Simulation summary

DFT (PBE) gives a neutral carbon interstitial in AlB2-type titanium diboride (periodic cell with 24 atoms) a DOS near E_F (about ±0.4 eV) of 0.190 states/eV per atom.
DFT (PBE) gives antimony incorporated on the titanium sublattice in tetragonal TaTiCN [No. 123] (1 in every 8 substituted) a DOS near E_F (about ±0.4 eV) of 0.331 states/eV per atom.
vdW-DF predicts that CaZnMn4Se8 [F-43m] (remark: not the ground state) has a DOS near E_F (about ±0.4 eV) of 0.483 states/eV per atom, a DOS spin polarization near E_F of 71.68 % and a largest single-site spin moment (m_max) of 3.793 Bohr magnetons.
revTPSS predicts that triclinic ordered Si0.625Ge0.375 [No. 1] has a DOS near E_F (about ±0.4 eV) of 0.136 states/eV per atom.
revPBE predicts that tetragonal Be-Ti-Ni compound BeTiNi2 [No. 123] has a DOS near E_F (about ±0.4 eV) of 0.687 states/eV per atom.
DFT (PBE) predicts that tetragonal barium titanium ruthenium oxide Ba2TiRuO6 [No. 123] has a DOS near E_F (about ±0.4 eV) of 0.357 states/eV per atom, a DOS spin polarization near E_F of 3.28 % and a largest single-site spin moment (m_max) of 0.366 Bohr magnetons.
rSCAN predicts that GaAs [P63/mmc] has a DOS near E_F (about ±0.4 eV) of 0.433 states/eV per atom.
rev-vdW-DF2 predicts that a neutral vacancy on the molybdenum sublattice (site 2 of 3) in orthorhombic platinum molybdenum selenide PtMo3Se8 [No. 25] (periodic cell with 24 atoms) has a DOS near E_F (about ±0.4 eV) of 0.316 states/eV per atom.